Computed values

With LDA, we obtain for As substituting for S in W2SSeTe2 (P3m1) (1 in 4) (remark: doubtful: it includes the strain energy of another functional's geometry) a substitution energy of 1.65 eV. Calculations on K₄Au₄SeS₇ (Imm2) with PBEsol+D3 (remark: doubtful: it includes the strain energy of another functional's geometry) yield a formation energy of -0.59 eV/atom. Calculations on a Cl dopant on a Se site (Cl_{Se}) (site 1 of 9) in Hf₃Zr₂SSe₉ (P3m1) (1-in-36 replacement) with HSE06+D3(BJ) (remark: doubtful: it includes the strain energy of another functional's geometry) yield a substitution energy of -0.45 eV. With r²SCAN, we obtain for neutral Rh on the Zn site (Rh_{Zn}) in RhZnSn (F-43m) (24-atom supercell) a mean outward shift of the defect site's first shell of neighbours of 0.016 Å and a largest shift of a host atom of 0.044 Å. Calculations on Pb₃CdS₄ (Imm2) with PBEsol yield a hole mass (harmonic mean over directions) of 0.213 m_e. Calculations on the (0001) surface plane of Mg₃Au₂Ag₂ (R-3m) (d_slab = 6.7 Å) with EAM (force field) yield a surface energy of 1.10 J/m2. Calculations on PbGe₄SeSTe₃ (Cm) with r²SCAN yield a volume of 27.2 Å³/atom. With rVV10, we obtain for Bi substituting for S (site 7 of 7) in W3SnS7Se (P3m1) (1 in 21) a substitution energy of 2.76 eV. Calculations on TmCo2B2C (I4/mmm) with PBEsol yield a density of states within about 0.2 eV of the Fermi level of 1.709 states/eV per atom, a spin polarisation near the Fermi level of -75.90 % and a largest spin moment on one atom of 1.509 μB. Calculations on a (110)-oriented film of Sr₂MgZn (ca. 14 Å thick, in the ordered crystal's own setting, outermost Zn sites occupied by Hg) with HSE06 yield a calculated band gap of 0.00 eV. With HSE06, we obtain for the (10-11) surface of SrMg2P2O8 (P-3) (7.8 Å film) a mean distance to the nearest neighbour of 1.666 Å, a distance between the film's outermost nuclei of 6.392 Å and a shortest distance between two atoms of 1.511 Å. With r2SCAN+D3(BJ), we obtain for a S dopant on an I site (S_{I}) in a sheet of CaTlTeI (1-in-9 replacement) (remark: doubtful) an electron affinity of 5.98 eV. With r2SCAN+rVV10, we obtain for a neutral Bi-on-Br antisite in a sheet of BiSeBr (36-atom cell) (remark: doubtful: differences from other cells or methods may come from unequal k-meshes, smearings or other settings) a largest spin moment on one atom of 0.984 μB. Calculations on a Pb dopant on a Sr site (Pb_{Sr}) in rock-salt SrO (1-in-16 replacement) with HSE06 yield a calculated widest gap near the Fermi level of 3.708 eV and a calculated gap between filled and empty levels of 3.708 eV. As measured, undoped SrO (NaCl type, Fm-3m) has a band gap of 6.0 eV (approximate). With LDA, we obtain for In₄Ga₃As₂Sb₅ (P1) a density of states within about 0.4 eV of the Fermi level of 0.516 states/eV per atom. Calculations on the (0 1 0) surface plane of RuBiAs (P2₁/c) (d_slab = 9.7 Å) with r²SCAN yield a surface energy of 0.90 J/m2. Calculations on a neutral native Li interstitial (Liᵢ) in B1 LiF (32-atom supercell) with r²SCAN yield a largest shift of a host atom of 0.592 Å. With r²SCAN, we obtain for the (1 0 1) surface plane of Ti₅PdSb₂ (I4/mcm) (d_slab = 11.5 Å) a mean distance to the nearest neighbour of 2.689 Å, a distance between the film's outermost nuclei of 10.14 Å and a shortest distance between two atoms of 2.508 Å. Calculations on Ta substituting for Zr in Zr2CuAl5 (Pbam) (1 in 8) with LDA (remark: doubtful: it includes the strain energy of another functional's geometry) yield a substitution energy of 1.09 eV. With PBEsol, we obtain for the (0 0 1) surface plane of Ni₅GeAs₂ (Immm) (d_slab = 5.6 Å) a density of states within about 0.2 eV of the Fermi level of 0.929 states/eV per atom. Calculations on a Ga dopant on an In site (Ga_{In}) in MgPd₃In₃ (R-3m) (1-in-12 replacement) with HSE06 (remark: doubtful: it includes the strain energy of another functional's geometry) yield a substitution energy of 0.07 eV. With BEEF-vdW, we obtain for the neutral Al vacancy (V_{Al}) in TiTa₅Al₂C₄ (P-3m1) (48-atom cell, μ_i = μ_i(pure element)) (remark: doubtful: it includes the strain energy of another functional's geometry) a formation energy of 3.44 eV. With MEAM (force field), we obtain for Co₆Cu (C2/m) a lowest optical phonon at the zone centre (negative if imaginary) of 122.5 cm⁻¹. With HSE06, we obtain for Ac₂S₂Te (P-3m1) a lattice constant a of 4.890 Å, a lattice constant c of 8.026 Å, a density of 6.453 g/cm³, a mean distance to the nearest neighbour of 3.051 Å and a shortest distance between two atoms of 2.930 Å. Calculations on the neutral Se vacancy (V_{Se}) in a sheet of Hf₂TaSe₆ (36-atom supercell) with PBEsol (remark: doubtful: the average over energy may be far from the value at the Fermi level itself, and can even change the other way) yield a density of states within about 0.4 eV of the Fermi level of 0.390 states/eV per atom. Calculations on the (1 0 0) surface plane of GeO₂ (Pnma) (d_slab = 9.7 Å) with GW (G0W0 from r2SCAN) yield a calculated smallest direct gap of 5.970 eV. Experiment gives bulk GeO2 (rutile, P42/mnm) an optical gap of 5.35 eV (direct-allowed transition). With r²SCAN, we obtain for the (11-20) surface of PtCu4Ga (P-3m1) (8.3 Å film) a mean distance to the nearest neighbour of 2.496 Å, a distance between the film's outermost nuclei of 6.807 Å and a shortest distance between two atoms of 2.467 Å. Calculations on the neutral S vacancy (V_{S}) (site 1 of 6) in ScIn₃S₆ (P2₁/m) (40-atom supercell) with PBE0 yield a calculated widest gap near the Fermi level of 2.328 eV and a calculated gap between filled and empty levels of 2.328 eV. Calculations on the neutral Ti vacancy (V_{Ti}) (site 1 of 2) in Ti₄AlSiC₂ (P-6m2) (32-atom cell, μ_i = μ_i(pure element)) with r²SCAN yield a formation energy of 5.26 eV. Calculations on neutral Cl on the Br site (Cl_{Br}) (site 1 of 2) in SbBrCl₃ (P1) (30-atom supercell) with RS-DDH (remark: doubtful) yield a calculated widest gap near the Fermi level of 3.406 eV. With r²SCAN, we obtain for Zn2SnGeAs4 (I-4) a bulk modulus of 67 GPa. Calculations on an Y dopant on a Pt site (Y_{Pt}) in L10 CoPt (P4/mmm) (1-in-16 replacement) with PBEsol yield a density of states within about 0.4 eV of the Fermi level of 1.181 states/eV per atom, a spin polarisation near the Fermi level of -57.58 %, a net spin moment of the cell of 33.76 μB and a largest spin moment on one atom of 1.849 μB.